formula & space group & functional & magnetic moment [μB/atom] \\
\hline
AgCuRhTiO$_4$ & P2/m & r2SCAN+U & 0.00 \\
Cu$_{18}$Zn$_2$O$_{15}$ & I$\bar{4}$ & r2SCAN+rVV10 & 0.00 \\
BiAlO$_3$ & Pca2$_1$ & r2SCAN meta-GGA & 0.00 \\
AuSbS$_3$ & Pmmm & r2SCAN+rVV10 & 0.00 \\